DFT results

At the DFT-PBEsol level, Sc/V-codoped ZrO2 in the antipolar Pbca phase, 9.38 cation% Sc and 9.38 cation% V (stress-free, one quasi-random Zr26Sc3V3O64 cell) (remark: not checked against measurements) shows an energy difference from the polar Pca2_1 phase, E − E(Pca2_1) of 17.3 meV per formula unit. According to DFT (r2SCAN), tetragonal P42/nmc ZrO2 with Ca and W substituting 6.25% and 6.25% of the cations, respectively (stress-free, one quasi-random Zr28Ca2W2O64 cell) (remark: the same calculation in r2SCAN+rVV10 missed its lab check) has an energy difference from the polar Pca2_1 phase, E − E(Pca2_1) of -8.6 meV per formula unit. At the DFT (LDA) level, antipolar orthorhombic (Pbca) ZrO2 with N on 3.12% of the anion sites and Cl on 3.12% of the anion sites (stress-free, Zr32O60N2Cl2 cell) (remark: not checked against measurements) shows an energy difference from the polar Pca2_1 phase, E − E(Pca2_1) of -13.2 meV per formula unit. At the DFT (r2SCAN) level, Ge/Ti-codoped Hf0.5Zr0.5O2 in the antipolar Pbca phase, 6.25 cation% Ge and 6.25 cation% Ti (stress-free, one quasi-random Hf14Zr14Ge2Ti2O64 cell) (remark: not checked against measurements) shows an energy difference from the polar Pca2_1 phase, E − E(Pca2_1) of 28.8 meV per formula unit. According to DFT (LDA), monoclinic (P21/c) ZrO2 with La on 6.25% of the cation sites and F on 3.12% of the anion sites (stress-free, one quasi-random Zr30La2O62F2 cell) (remark: not checked against measurements) has an energy difference from the polar Pca2_1 phase, E − E(Pca2_1) of -19.2 meV per formula unit. According to HSE06 on r2SCAN+rVV10 geometries, P21/c HfO2 co-doped with 6.25% Al and 6.25% Gd on the cation sublattice, charge-compensated by vacancies on 3.12% of O sites (stress-free, one quasi-random Hf28Al2Gd2O62 cell) (remark: not checked against measurements; the polar phase is strongly distorted) has an energy difference from the polar Pca2_1 phase, E − E(Pca2_1) of -52.2 meV per formula unit. At the DFT (r2SCAN) level, tetragonal P42/nmc ZrO2 with Zn and W substituting 6.25% and 6.25% of the cations, respectively (stress-free, one quasi-random Zr28Zn2W2O64 cell) (remark: the same calculation in r2SCAN+rVV10 missed its lab check) shows an energy difference from the polar Pca2_1 phase, E − E(Pca2_1) of 4.5 meV per formula unit. At the DFT (r2SCAN) level, Y,H-codoped t-ZrO2 (P42/nmc) with 6.25% Y on the cation sublattice and 3.12% H on the anion sublattice (stress-free, one quasi-random Zr30Y2O62H2 cell) (remark: the same calculation in r2SCAN+rVV10 missed its lab check) shows an energy difference from the polar Pca2_1 phase, E − E(Pca2_1) of 23.0 meV per formula unit. At the HSE06 on r2SCAN+rVV10 geometries level, V,N-codoped t-ZrO2 (P42/nmc) with 12.5% V on the cation sublattice and 6.25% N on the anion sublattice (stress-free, one quasi-random Zr28V4O60N4 cell) (remark: the same calculation in r2SCAN+rVV10 missed its lab check; the polar phase is strongly distorted; a more distorted form of the stress-free polar phase is lower; the tetragonal cell is distorted, and is tetragonal only on average) shows an energy difference from the polar Pca2_1 phase, E − E(Pca2_1) of -6.8 meV per formula unit. According to DFT-PBEsol, O-deficient, Mg-doped monoclinic Hf0.25Zr0.75O2 (P21/c), 3.12% of cation sites holding Mg and 1.56% of O sites empty for charge neutrality (stress-free, one quasi-random Zr24Hf7MgO63 cell) (remark: not checked against measurements) has an energy difference from the polar Pca2_1 phase, E − E(Pca2_1) of -53.5 meV per formula unit. At the r2SCAN+rVV10 level, HfO2 in the monoclinic P21/c phase, Sc substituting on 3.12% of cation sites and H on 1.56% of anion sites (stress-free, one quasi-random Hf31ScO63H cell) (remark: not checked against measurements) shows an energy difference from the polar Pca2_1 phase, E − E(Pca2_1) of -46.4 meV per formula unit. According to DFT (LDA), non-polar orthorhombic (Pbcn) HfO2 with Se on 1.56% of the anion sites (stress-free, Hf32O63Se cell) (remark: not checked against measurements) has an energy difference from the polar Pca2_1 phase, E − E(Pca2_1) of 97.6 meV per formula unit.